First-principles data

| Compound | Symmetry | Theory | B/G | Longitudinal wave velocity [km/s] | S-wave velocity V$_S$ [km/s] | v$_m$ [km/s] | θ$_{Debye}$ [K] | Minimum lattice thermal conductivity [W/(m K)] |
|---|---|---|---|---|---|---|---|---|
| YIrH6 | R-3m | r2SCAN | 1.75 | 4.59 | 2.61 | 2.90 | 426 | 1.3 |